Computed values

When a C atom (in a molecule with no bond to the surface; bonded to 2 O and C) of intact adsorbed acetic acid on hydroxylated α-cristobalite SiO2(101) (single silanols, 4.9 OH/nm²) (coverage = 0.61/nm2) is calculated with r²SCAN ΔSCF on r²SCAN+rVV10 geometries (remark: not checked against measurements; less sure, as electrons probably drifted into a level that the hole pulls down), the C 1s core-electron binding energy shift (ΔCEBE) relative to C bound to 2 O and C in an isolated AcOH molecule is 0.07 eV and the relaxation contribution to the C 1s chemical shift, referenced to carbon bonded to 2 O and one C in the free AcOH molecule is -0.97 eV.

We ran r²SCAN ΔSCF on r²SCAN+rVV10 geometries on a C atom (in C2H6N; bonded to 3 H and N; one of 2 alike) of the adsorbed product of the step SiMe3* → SiMe2* + Me* (earlier: SiMe3(NMe2) dissociates at its bond to NMe2) on Mo(110) (clean surface) (coverage = 0.89/nm2) (remark: not checked against measurements; the product may have lower forms) and found that its C 1s core-electron binding energy shift (ΔCEBE) from C with 3 H and one N as bonded neighbours in an isolated DMATMS molecule, adsorbate-free work function added is -1.11 eV, its C 1s core-level shift in the initial-state approximation, referenced to C bonded to 3 H and N in gaseous Me3SiNMe2 and vacuum-aligned by adding the adsorbate-free surface's work function is 1.60 eV and its screening part of the carbon 1s core-level shift measured from C with 3 H and one N as bonded neighbours in SiMe3(NMe2) vapour (aligned to the vacuum level by adding the adsorbate-free work function) is -2.71 eV.